formula; theory; remark; result
SiCl2(CH3)2(a) → SiCl2CH3(a) + CH3(a) on the iridium (111) surface; harmonic transition-state theory on rev-vdW-DF2; "this method missed its lab check on barriers; a lower path, on which other bonds change too, may exist; further bonds break past the saddle"; "log10 of the forward rate constant in s⁻¹ (200 °C) 0.4; log10 of the forward rate constant in s⁻¹ (300 °C) 2.3; log10 of the forward rate constant in s⁻¹ (400 °C) 3.7; log10 of the backward rate constant in s⁻¹ (300 °C, per site at unit coverages) -7.0; log10 of the reaction probability per collision from the gas (300 °C) -9.2"
surface reaction SiI2N(CH3)2_ads → N(CH3)2_ads + SiI2_ads on TaSi2(10-12), Si termination; harmonic transition-state theory on RPBE//rev-vdW-DF2; -; "log10 of the forward rate constant in s⁻¹ (200 °C) 6.4; log10 of the forward rate constant in s⁻¹ (300 °C) 7.6; log10 of the forward rate constant in s⁻¹ (400 °C) 8.4; log10 of the backward rate constant in s⁻¹ (300 °C, per site at unit coverages) 7.9"